Simulation summary

| Compound | Space group | Method | Calculated height of the onset of absorption above the band gap [eV] | Birefringence at 589 nm | Refractive index at 589 nm | measured |
|---|---|---|---|---|---|---|
| TaTe4I | P-1 | an independent-particle absorption spectrum (r2SCAN, shifted to HSE06's gap) | 0.13 | 2.750 | 3.67 | - |
| niningerite (magnesium sulphide) | - | an independent-particle absorption spectrum (r2SCAN, shifted to HSE06's gap) | 1.08 | 0.000 | 2.32 | refractive index 2.271 (B1, at 589 nm) |
| zinc nickel tantalum oxide Zn2NiTa2O8 | C2/c | an independent-particle absorption spectrum (r2SCAN, shifted to HSE06's gap) | 0.45 | 0.030 | 2.05 | - |
| NaInS2 | R-3m | an independent-particle absorption spectrum (r2SCAN, shifted to HSE06's gap) | 0.83 | 0.112 | 2.44 | - |